{"formula": "CaTiPt2Sn", "sg": "I-4m2", "xc": "DFT (PBEsol)", "heat of formation [eV/atom]": -0.79}
{"formula": "AgMnAlTe3", "sg": "Cm", "xc": "TM", "remark": "not the ground state; doubtful: it includes the strain energy of another functional's geometry", "heat of formation [eV/atom]": -0.14}
{"formula": "AlIn₄Sb₅", "sg": "Imm2", "xc": "DFT-LDA", "remark": "doubtful: it includes the strain energy of another functional's geometry", "heat of formation [eV/atom]": -0.09}
{"formula": "BiTlF₄", "sg": "R3̄m", "xc": "SevenNet-l3i5 (machine-learned potential)", "heat of formation [eV/atom]": -2.27}
{"formula": "Ti2SiGe3", "sg": "P3m1", "xc": "optPBE-vdW", "heat of formation [eV/atom]": 0.30}
{"formula": "AlScN₂", "sg": "P4/nmm", "xc": "HSE06 hybrid DFT", "heat of formation [eV/atom]": -1.62}
{"formula": "In₃CuY", "sg": "I4mm", "xc": "HSE06 hybrid DFT", "remark": "doubtful: it includes the strain energy of another functional's geometry", "heat of formation [eV/atom]": -0.34}
{"formula": "RbLi2Bi", "sg": "R3m", "xc": "r2SCAN meta-GGA", "heat of formation [eV/atom]": -0.59}
{"formula": "MgSiAs₂", "sg": "Pna2₁", "xc": "rMS-RPBEl", "heat of formation [eV/atom]": -0.33}
{"formula": "AlGa₂PTe₃", "sg": "Cm", "xc": "PET-OMat-S (machine-learned potential)", "heat of formation [eV/atom]": -0.37}
{"formula": "Zn₂CdSSe₂", "sg": "I4̄m2", "xc": "DFT (PBEsol)", "heat of formation [eV/atom]": -0.65}
{"formula": "ZnCuEu₂", "sg": "R3m", "xc": "HSE06+D3(BJ)", "heat of formation [eV/atom]": -0.07}
{"formula": "HgCuInSiS₄", "sg": "I4̄", "xc": "DFT (PBEsol)", "heat of formation [eV/atom]": -0.31}
{"formula": "Mo3VSi4", "sg": "Pmmm", "xc": "HSE06 hybrid DFT", "heat of formation [eV/atom]": -0.11}
{"formula": "PbSn₂Si₅", "sg": "Cmm2", "xc": "DFT-LDA", "remark": "doubtful: it includes the strain energy of another functional's geometry", "heat of formation [eV/atom]": 0.22}
{"formula": "Zn₂Sr₂O₂SeTe", "sg": "P3m1", "xc": "r2SCAN meta-GGA", "heat of formation [eV/atom]": -1.91}
{"formula": "Al₂AuTi", "sg": "P4/mmm", "xc": "HSE06 hybrid DFT", "heat of formation [eV/atom]": -0.53}
{"formula": "FePtCaSi₂", "sg": "I4̄m2", "xc": "HSE06 hybrid DFT", "heat of formation [eV/atom]": -0.53}
{"formula": "CuMo₃", "sg": "Pm3̄n", "xc": "r²SCAN+rVV10", "heat of formation [eV/atom]": 0.16}
{"formula": "Zr2RuSi2", "sg": "Immm", "xc": "r²SCAN+rVV10", "heat of formation [eV/atom]": -0.97}
{"formula": "GaAl₄Sb₄As", "sg": "Imm2", "xc": "DFT (PBEsol)", "heat of formation [eV/atom]": -0.16}
{"formula": "Zr6CO2", "sg": "P-31m", "xc": "LAK", "remark": "doubtful: it includes the strain energy of another functional's geometry", "heat of formation [eV/atom]": -1.49}
{"formula": "Nb₂SnO₆", "sg": "C2/c", "xc": "optB88-vdW", "remark": "doubtful: it includes the strain energy of another functional's geometry", "heat of formation [eV/atom]": -2.70}
{"formula": "Cu₃AgO₂", "sg": "P2", "xc": "MACE-MPA-0+D3(BJ) (machine-learned potential)", "heat of formation [eV/atom]": -0.34}